Simulation summary

A C atom (in a molecule with no bond to the surface; bonded to 3 H and C) of intact adsorbed MeCHO on hydroxylated α-cristobalite SiO₂(101) (single silanols, 4.9 OH/nm²) (adsorbed at an areal density of 0.61/nm²) was studied in r2SCAN on r2SCAN+rVV10 geometries (remark: at best metastable, as a reacted form is lower), where its Bader charge of C (ground state) equals -0.01 e, its Bader charge of C (with the core hole, counting its charge) equals -1.13 e and its adsorbate's gain of Bader electrons with the core hole (which overstates the charge transfer) equals 0.07.